Crystal  Case  Theory  Remark  Result
amorphous InGaZnO4  Ga atom (neighbours O at 1.89, 1.90, 1.93 and 1.94 Å; H at 1.76 Å; nearest metal Zn at 2.81 Å; 1.76 Å from the defect) at interstitial H (charge -1; as H on metal; nearest metals Ga at 1.8 Å, In at 2.0 Å, Ga at 2.9 Å, In at 2.9 Å and In at 3.0 Å)  LAK ΔSCF on r2SCAN geometries  not checked against measurements; a learned potential made the glass; usually not the lowest form at this charge; without the cell's charged background, about 0.2 eV higher per unit of positive charge  Ga 2p core-level shift (CLS) from the mean Ga binding energy in the pristine film 0.00 eV
beta-Ga2O3  N_O-Ga_i associate, charge 0, on the O site with 3 Ga at 1.84 to 1.94 Å, atom: Ga with 3 O at 1.88 to 2.15 Å, 1 N at 1.93 Å and 1 Ga at 2.23 Å, part of the defect  HSE06 ΔSCF on r2SCAN geometries  such values missed their lab check, which had only other elements  Ga 2p core-level binding energy shift relative to the average over Ga sites in the perfect crystal -1.00 eV
amorphous In-Ga-Zn oxide (In:Ga:Zn = 1:1:4)  Ga atom (neighbours O at 1.84, 1.84 and 1.84 Å; H at 1.65 Å; nearest metal Zn at 3.09 Å; 1.65 Å from the defect) at an O vacancy holding one H (charge -1; as H on metal; the missing O was bonded to 2 Ga and 1 Zn; nearest metals Ga at 1.8 Å, Zn at 1.9 Å, Ga at 2.7 Å, Ga at 3.1 Å and Ga at 3.4 Å)  r2SCAN ΔSCF  not checked against measurements; a learned potential made the glass; it may ionize in a larger cell; metals trap two of the electrons, and in HSE06 such forms are almost never as stable as charge +1; without the cell's charged background, about 0.2 eV higher per unit of positive charge  Ga 2p core-level shift (CLS) from the mean Ga binding energy in the pristine film -0.12 eV
amorphous indium gallium zinc oxide with an atomic ratio of In:Ga:Zn = 1:3:2  Ga atom (with a share of the trapped electrons; neighbours O at 1.85, 1.89 and 1.95 Å; nearest metal Ga at 2.54 Å; 2.38 Å from the defect) at interstitial H (charge -1; as a hydroxyl; nearest metals Ga at 2.4 Å, In at 2.7 Å, In at 2.8 Å, Ga at 3.1 Å and Zn at 3.4 Å)  HSE06 ΔSCF on r2SCAN geometries  not checked against measurements; a learned potential made the glass; metals trap two of the electrons, and in HSE06 such forms are almost never as stable as charge +1; without the cell's charged background, about 0.2 eV higher per unit of positive charge  Ga 2p core-level shift (CLS) from the mean Ga binding energy in the pristine film -0.56 eV
amorphous In-Ga-Zn oxide (In:Ga:Zn = 1:2:1)  Ga atom (with a share of the trapped electrons; neighbours O at 1.89, 1.91 and 1.95 Å; nearest metal In at 2.64 Å; 1.43 Å from the defect) at an O vacancy (charge 0; the missing O was bonded to 1 In and 2 Ga; nearest metals Ga at 1.4 Å, In at 1.7 Å, Ga at 2.9 Å, Zn at 3.3 Å and Ga at 3.4 Å)  HSE06 ΔSCF on r2SCAN geometries  not checked against measurements; a learned potential made the glass  Ga 2p core-level shift (CLS) from the mean Ga binding energy in the pristine film -0.49 eV
amorphous gallium zinc oxide with an atomic Ga:Zn ratio of 5:1  Ga atom (with a share of the trapped electrons; neighbours O at 1.88, 1.91 and 2.01 Å; nearest metal Ga at 2.64 Å; 1.57 Å from the defect) at an O vacancy (charge 0; the missing O was bonded to 3 Ga; nearest metals Ga at 1.6 Å, Ga at 1.6 Å, Ga at 2.3 Å, Ga at 3.3 Å and Ga at 3.7 Å)  LAK ΔSCF on r2SCAN geometries  not checked against measurements; a learned potential made the glass  Ga 2p core-level shift (CLS) from the mean Ga binding energy in the pristine film -0.43 eV
amorphous indium gallium oxide with an atomic In:Ga ratio of 1:1  Ga atom (neighbours O at 1.84, 1.84 and 1.89 Å; H at 1.66 Å; nearest metal Ga at 3.12 Å; 1.66 Å from the defect) at an O vacancy holding one H (charge -1; as H on metal; the missing O was bonded to 1 In and 2 Ga; nearest metals Ga at 1.9 Å, Ga at 2.1 Å, In at 2.2 Å, In at 3.5 Å and Ga at 3.7 Å)  r2SCAN ΔSCF  not checked against measurements; a learned potential made the glass; metals trap two of the electrons, and in HSE06 such forms are almost never as stable as charge +1; without the cell's charged background, about 0.2 eV higher per unit of positive charge  Ga 2p core-level shift (CLS) from the mean Ga binding energy in the pristine film 0.07 eV
amorphous In-Ga-Zn oxide (In:Ga:Zn = 4:2:3)  Ga atom (with a share of the trapped electrons; neighbours O at 1.88, 1.93 and 1.94 Å; nearest metal Zn at 2.46 Å; 3.49 Å from the defect) at interstitial H (charge -1; as a hydroxyl; nearest metals In at 2.3 Å, In at 2.5 Å, Zn at 2.5 Å, In at 2.6 Å and In at 2.8 Å)  LAK ΔSCF on r2SCAN geometries  not checked against measurements; a learned potential made the glass; metals trap two of the electrons, and in HSE06 such forms are almost never as stable as charge +1; without the cell's charged background, about 0.2 eV higher per unit of positive charge  Ga 2p core-level shift (CLS) from the mean Ga binding energy in the pristine film -0.49 eV